DFT results

Formula	Space group	Method	Remark	Formation energy [eV per atom]
hexagonal TiMoN2	#187	rSCAN	-	-1.22
orthorhombic HfZrTi2N2	#38	DFT (PBE)	doubtful: it includes the strain energy of another functional's geometry	-1.40
HfZr3N4	I4/mmm	MACE-MPA-0 (machine-learned potential)	-	-1.76
trigonal ZrWN	#156	PET-OMat-S (machine-learned potential)	-	-0.67
trigonal Ta3VC2	#156	RPBE	doubtful: it includes the strain energy of another functional's geometry	-0.57
tetragonal TiGa2	#139	r2SCAN meta-GGA	-	-0.22
trigonal HgMg2S3	#156	DFT (PBEsol)	-	-0.99
NaLiNb2O6	R3	DFT (PBE)	-	-2.54